Computed values

At the r2SCAN+rVV10 level, C5Br8F4N2O [C2/c] shows a mean radius of the first coordination shell around the bromine site of 1.963 Å.
At the HSEsol level, Ti2WAl2 [C2/m] (+1.2% biaxial strain in the (001) plane) shows a calculated band gap of 0.0 eV.
At the rev-vdW-DF2 level, VPtSe3Te [#8] (ε_biax = +1% in the (100) plane) shows a largest single-site spin moment (m_max) of 1.043 μ_B, a strain energy of 1.132 meV/atom and an average of the two in-plane principal stresses (tension taken as positive) of 0.936 GPa.
According to LDA, ReWTe4 [P-3m1] (remark: doubtful: it includes the strain energy of another functional's geometry) has a ΔH_f of 0.1 eV per atom.
At the PBEsol level, TaV2MoO6 [#146] ((0001)-plane biaxial strain: +1.6%, cell clamped out of plane) (remark: doubtful: the cells may differ in a second way, such as a distortion that only some of them made, so their differences needn't come from the stated change) shows a magnetic moment per atom of 0.3 μ_B/atom.
At the PBEsol level, BaSr2O3 [#12] (remark: doubtful) shows a m_h* (harmonic average over directions) of 1.109 m0.
At the SCAN+rVV10 level, Re3FePdNi3 [#99] shows a density of states within about 0.2 eV of the Fermi energy of 0.882 states/eV per atom, a spin polarisation of the electronic states near the Fermi level of -15.27 % and a largest single-site spin moment (m_max) of 3.107 μ_B.
At the rVV10 level, TiVSn2S8 [#164] shows a lowest ω_opt(Γ) (< 0 if imaginary) of -173.5 1/cm.